Crystal & Symmetry & Theory & Remark & Energy of mixing from Y2Sc3N5 and In2Sc3N5 in the C2/m structure [meV/atom] \\
\hline
YInSc$_3$N$_5$ & No. 8 & r2SCAN & doubtful: it includes the strain energy of another functional's geometry & -2.485 \\